Computed values

BeIn2SiN4 (No. 121) | PBEsol | hole mass (harmonic mean over directions): 0.387 m_e | shear modulus (Hill average): 84.80 GPa | Young's modulus (Hill average): 217.9 GPa | elastic constant C11: 237.6 GPa | elastic constant C12: 123.0 GPa
MgBeSi2As4 (No. 82), -2% equibiaxial strain in (001) | PBEsol | hole mass (harmonic mean over directions): 0.241 m_e | energy relative to the unstrained cell: 5.791 meV/atom | mean in-plane stress, positive in tension: -2.227 GPa